As2SSe2 (C2/m) was studied in vdW-DF-cx, where its me* equals 0.12 m₀. Within GGA-PBEsol, Pt4CuZn3 (I4/mmm) is found to have a formation energy per atom of -0.47 eV per atom. Hf4IrRh3As4 (P-43m) was studied in GGA-PBEsol (remark: doubtful: the gap is so narrow that the bands may be inverted), where its me* equals 0.11 m₀. CoRuP2 (P21/m) was studied in PET-OMat-S (machine-learned potential), where its volume per atom equals 12.7 A^3/atom. Si2CN4 (Aea2) was studied in GGA-PBEsol, where its volume per atom equals 13.4 A^3/atom. V3Cr3Ge2 (Pmm2) (+4.5% shear strain between [010] and [001]) was studied in LDA, where its DOS near EF (about ±0.2 eV) equals 0.491 states/eV per atom. Within r²SCAN, MgLu3Rh3Cu2 (Amm2) (biaxial ε∥ = -0.8%, (001) plane) is found to have a DOS near EF (about ±0.2 eV) of 0.392 states/eV per atom, an elastic strain energy of 1.232 meV/atom and a ⟨σ∥⟩ (tension positive) of -1.244 GPa. Cs3Rb2AuSbP (R3m) was studied in mBJ, where its calculated band gap Eg equals 1.74 eV. Within GGA-PBEsol, Sr2ZrIrO6 (C2/m) is found to have a net magnetization of 0.06 μB/atom. Within GGA-PBEsol, AgAlS2 (P3m1) (ε = +1% along [11-20], all other strain components zero) is found to have an elastic strain energy of 0.705 meV/atom and a tension-positive uniaxial stress of 1.296 GPa. Within r²SCAN, LaIrCoO6 (P312) (at 8 GPa) is found to have a net magnetization of 0.33 μB/atom. Within HSE, Hg3ZnSTe3 (R3m) is found to have a me* of 0.05 m₀. Within MS1, B2S2O9 (C2) is found to have a calculated lowest direct band-gap energy E_dir of 8.259 eV. HfNiSiAs (P4/nmm) was studied in SOGGA, where its volume per atom equals 14.8 A^3/atom. Within HSE03, Ir3Pt4Cu (P4/mmm) (keeping the Co3Pt4Cu lattice) is found to have a DOS near EF (about ±0.2 eV) of 0.879 states/eV per atom. Within r²SCAN, SrAuGe3 (I4mm) is found to have a formation energy per atom of -0.41 eV per atom.